Computed values

orthorhombic Ba2WO5 in Pnma by r²SCAN -> electron density of states mass 4.6 m_e, effective density of conduction states at 300 K 2.5e+20 per cm³, distance to the next conduction band 0.00 eV, hole mass 6.1 m_e, hole density of states mass 9.9 m_e, effective density of valence states at 300 K 7.8e+20 per cm³
triclinic C8H14F3PS in P-1 by r²SCAN+rVV10 -> electron density of states mass 12 m_e, effective density of conduction states at 300 K 1e+21 per cm³, distance to the next conduction band 0.00 eV, hole mass 8.7 m_e, hole density of states mass 8.2 m_e, effective density of valence states at 300 K 5.9e+20 per cm³